Calculated properties

| crystal | space group | system | lab value | functional | remark | heat of formation [eV atom⁻¹] |
|---|---|---|---|---|---|---|
| rhombohedral In2 Se1 Te1 | R3m, #160 | - | - | PBE+D3(BJ) | - | -0.4 |
| ZnNi₂O₄ spinel | - | - | - | DFT (r2SCAN) | doubtful: it includes the strain energy of another functional's geometry | -1.3 |
| rhombohedral K1 Nd1 Te2 | R3̄m, #166 | - | - | DFT-PBEsol | - | -1.3 |
| orthorhombic Cd1 Hg3 Se2 Te2 | Cmm2, #35 | - | - | DFT (LDA) | - | -0.2 |
| AlGa3N4 | Cm | - | - | PET-MAD-S 1.6 (machine-learned potential) | - | -0.9 |
| rhombohedral Ag1 La1 O2 | R3̄m, #166 | - | - | MACE-MPA-0 (machine-learned potential) | - | -2.4 |
| CoZnTe2 | R3m | - | - | DFT-PBEsol | - | 0.0 |
| β-tellurium dioxide | Pbca, #61 | two-dimensional (2D) nanosheet, 1 layer | - | revPBE+D3(BJ) | doubtful: it includes the strain energy of another functional's geometry | -0.8 |
| orthorhombic Mo1 O1 S8 W2 | Cmmm, #65 | - | - | DFT-PBE | - | -0.1 |
| In4GaAs5 | Imm2 | - | - | DFT-PBE | - | -0.3 |
| MgO | F-43m | - | MgO (periclase, Fm-3m): formation enthalpy -143.84 kcal/mol | DFT-PBE | - | -2.6 |
| tetragonal Nb5 O6 Sb1 | I4/mmm, #139 | - | - | DFT-PBE | doubtful: it includes the strain energy of another functional's geometry | -1.7 |
| monoclinic K3 O12 Rb1 Ta4 | C2, #5 | - | - | DFT-PBEsol | - | -2.7 |
| trigonal Au5 Cu1 Sn6 | P3̄m1, #164 | - | - | DFT-PBE | - | -0.2 |
| trigonal C1 W1 Zr1 | P3m1, #156 | - | - | SevenNet-l3i5 (machine-learned potential) | - | -0.3 |
| monoclinic Al6 As2 P1 Sb3 | Pm, #6 | - | - | DFT (LDA) | - | -0.3 |